Calculated properties

Within r2SCAN, V6Sn5O24 [No. 1] is found to have a density of 3.70 g/cm³, an energy above competing phases of 65 meV/atom and a cohesive energy of 5.37 eV/atom.
Within HSE06, as a correction to r²SCAN, an Al5Mg2Ba2LiN8(01-1) slab [No. 2] (remark: about 1.1 eV more on a face of like energy) is found to have an electron affinity by HSE06 of -0.52 eV and an ionisation energy by HSE06 at the most stable face of 2.78 eV.
Within r²SCAN+rVV10, CuRh2Te [No. 225] (remark: the magnetic order is undecided) is found to have a largest atomic moment of 0.37 μB, a magnetisation of 0.16 T, a size of the spin polarisation at Fermi level of 36 % and a lead of parallel spins over the best other order of 3 meV per magnetic atom.
SnScO2 [No. 166] was studied in r2SCAN, where its bulk modulus equals 128 GPa.
Within r2SCAN, the (11-1) surface of CuSi2P3 [Cc] (remark: may be polar) is found to have a surface energy of 1.02 J/m².
AlNbTi2 [No. 139] was studied in r2SCAN, where its shear modulus equals 56 GPa and its Young's modulus equals 147 GPa.
Within HSE06, Li4MgO3 [Imm2] is found to have a volume of 9.4 Å³ per atom.
Mg3Ge2O9H4 [No. 157] was studied in r²SCAN+rVV10, where its shear modulus equals 27 GPa and its Young's modulus equals 72 GPa.
IrTi7Sr16O31F [No. 99] was studied in r²SCANh, where its theoretical band gap equals 1.63 eV.
Within LDA, Ta3Ir4Ga [C2/m] is found to have a density of 19.15 g/cm³, an energy above competing phases of 79 meV/atom and a states at Fermi level of 0.58 per eV per atom.
Within RPBE, an Al24Pt9Y4(001) slab [No. 12] is found to have an adsorption energy of CO by RPBE of -0.55 eV.
Within PBEsol, TaSc4Ge3 [No. 140] is found to have a bulk modulus of 109 GPa.